First-principles data

compound; case; theory; remark; isotropic ⁶⁷Zn hyperfine coupling [MHz]; principal ⁶⁷Zn hyperfine value (smallest in size) [MHz]; principal ⁶⁷Zn hyperfine value (middle in size) [MHz]; principal ⁶⁷Zn hyperfine value (largest in size) [MHz]
amorphous InGaZnO4; "Zn atom (neighbours O at 1.92 and 2.00 Å; nearest metal Zn at 2.74 Å; 1.84 Å from the defect) with the most spin in its sphere at an O vacancy (charge +1; the missing O was bonded to 1 Ga and 2 Zn; nearest metals Zn at 1.8 Å, Zn at 2.6 Å, Ga at 3.5 Å, Zn at 3.6 Å and Zn at 3.6 Å)"; r2SCAN meta-GGA; "not checked against measurements; a learned potential made the glass; it may ionize in a larger cell; the isotropic part lacks core polarization; this form is never the stable one in HSE06"; 721; 712; 713; 739